{"compound": "C14H12Br2N8O4Pd", "space_group": "P-1", "method": "r2SCAN+rVV10 shifted to the HSE06 gap", "refractive index at 589 nm (at 47° from c)": 1.71, "refractive index at 589 nm (at 43° from a)": 2.03, "refractive index at 589 nm (at 46° from c)": 2.05}
{"compound": "Ir2MnNi", "space_group": "I4/mmm", "method": "DFT (r2SCAN)", "mean Bader basin volume (Mn) [Å³]": 9.2, "mean Bader basin volume (Ni) [Å³]": 10.1, "mean Bader basin volume (Ir) [Å³]": 16.5}
{"compound": "Ac2N2Se", "space_group": "C2/c", "method": "DFT (r2SCAN)", "calculated least direct gap [eV]": 1.26, "calculated band gap with spin-orbit coupling [eV]": 0.98}
{"compound": "Y5RuIr2", "space_group": "Pbam", "method": "DFT (r2SCAN)", "plasma frequency [eV]": 2.33, "rms Fermi velocity [×10⁵ m/s]": 2.92, "resistivity times mean free path [×10⁻¹⁶ Ω m²]": 28.7, "lowest plasma frequency [eV]": 2.18, "highest plasma frequency [eV]": 2.51, "resistivity times mean free path along best axis [×10⁻¹⁶ Ω m²]": 24.8}
{"compound": "MgInCrO4", "space_group": "P4122", "method": "r2SCAN+U", "bulk over shear modulus": 2.73, "longitudinal sound speed [km/s]": 7.02, "transverse sound speed [km/s]": 3.48, "mean sound speed [km/s]": 3.91, "Debye temperature [K]": 518, "minimum lattice thermal conductivity [W/(m K)]": 1.5}
{"compound": "Ag3O8PtRh3", "space_group": "C2/m", "method": "r2SCAN shifted to the HSE06 gap", "refractive index at 589 nm (nearly perpendicular to the ab plane)": 2.84, "refractive index at 589 nm (along b)": 2.94, "refractive index at 589 nm (at 3° from a)": 3.03}
{"compound": "Al3CuZr2", "space_group": "R-3m", "method": "DFT (r2SCAN)", "Curie temperature [K]": 218, "mean field temperature [K]": 399, "Curie Weiss temperature [K]": 399, "magnon bandwidth [meV]": 513}
{"compound": "Na2NpO6V", "space_group": "C2/m", "method": "DFT (r2SCAN)", "distance to the next valence band of its spin [eV]": 0.81}